DFT results

At the r2SCAN+rVV10 level, one He atom on pristine 2D SiO$_2$ (freestanding hexagonal bilayer) (remark: r2SCAN+rVV10 missed its lab check on the few such cases measured) shows a relative energy of the membrane-crossing TS (free gas + sheet = 0) of 0.073 eV, an E(physisorbed system) − E(clean surface) − E(free adsorbate) of -0.021 eV, an energy at the in-pore minimum relative to the free gas of -0.047 eV, a ΔE‡ for passage through the sheet from the physisorption well of 0.094 eV and a barrier from the energy minimum inside the pore to the highest point along the translocation pathway of 0.121 eV.
According to transition-state theory on r2SCAN+rVV10, the reaction O-H* + Zr(NMe2)4 → O-Zr(NMe2)3* + HNMe2 (Zr(NMe2)4 = tetrakis(dimethylamido)zirconium) at a full inhibitor layer of acetic acid (bound by AcOH + OH* → C2H3O2* + H2O; 3.4 per nm²) on amorphous SiO2 with 4.1 OH per nm² (1.45 nm² cell, gas at 10 Pa) (remark: not checked against measurements; from a constrained structure, not a true saddle; one patch of a glass that a learned potential made; the slab has a lower form; with estimated vibrations) has a log10 of the first-order pre-exponential factor for reaction of the adsorbed species in s⁻¹ at 250 °C of 13.1 and a log10 of the forward rate constant from the adsorbed state (s⁻¹) at 250 °C of 3.0.
At the LC-ωPBE-D3(BJ)/SMD//B3LYP-D4 level, aqueous-phase Si–N bond scission by HF + H$_3$O⁺ in the SiCN model cluster Si(CH$_3$)(NH$_2$)$_2$-NHSiH$_3$ (3 further explicit waters, etchant at 1 mol/L, its parts already together, associative path) (remark: this method missed its lab check; no saddle was found, so a constrained structure stands in for it) shows a ΔG(TS4) vs. separated reactants (Si–N cleavage, 25 °C) of -63.0 kJ/mol.
According to BEEF-vdW + harmonic transition-state theory on rescaled rev-vdW-DF2 geometries and vibrations, outdiffusion of hydrogen at the ScSi(010) surface with Sc termination (axes c < a < b, 1.7 H atoms/nm², from its most stable site up to 2.15 Å deep to that on the surface, no tunneling) (remark: not checked against measurements) has a common logarithm of the first-order rate constant (s⁻¹) at 200 °C of 6.6, a common logarithm of the first-order rate constant (s⁻¹) at 300 °C of 7.8 and a common logarithm of the first-order rate constant (s⁻¹) at 400 °C of 8.6.